[DFT (r2SCAN)] Ti4NiIr (P4/mmm): unscreened plasma energy of free electrons = 3.93 eV, least unscreened plasma energy over polarisations = 2.79 eV, lowest plasmon = 14.78 eV, sunlight absorbed by an opaque piece = 41 %, daylight through a 10 nm film = 16 %, width of hyperbolic range = 0.00 eV
[DFT (r2SCAN)] Sr₂Ni₃PdSn₄ (P4̄m2, #115): states at the Fermi level per eV per atom of its element (Sr 4d) = 0.46, states at the Fermi level per eV per atom of its element (Ni 3d) = 0.59, states at the Fermi level per eV per atom of its element (Pd 4d) = 0.27, states at the Fermi level per eV per atom of its element (Sn 5s) = 0.040, states at the Fermi level per eV per atom of its element (Sn 5p) = 0.49
[DFT (r2SCAN)] Na₃YNp₂S₆ (C2/m, #12): formation energy = -2.00 eV per atom
[DFT (r2SCAN)] Ag₃PtCl₂F₆ (C2/m, #12): mean spins with what they induce (Cl) = 0.04 μB
[r2SCAN+U] NaFeMo₂O₈ (C2/c, #15): computed band gap = 2.81 eV
[DFT (r2SCAN)] SrSnO₃ (R3̄, #148): elastic constant (C11) = 224 GPa, elastic constant (C12) = 120 GPa, elastic constant (C13) = 73.2 GPa, elastic constant (C33) = 163 GPa, elastic constant (C44) = 49.1 GPa, elastic constant (C14) = 6.7 GPa
[DFT (r2SCAN)] Nb₈Pt (I4/mmm, #139): nearest neighbours (Nb–Nb) = 2.83 Å, nearest neighbours (Nb–Pt) = 2.84 Å
[DFT (r2SCAN)] Zr₂Ta₃Ir (P6₃/mmc, #194), Mössbauer hyperfine parameters of 193Ir: isomer shift against Ir metal (Ir) = 1.92 mm/s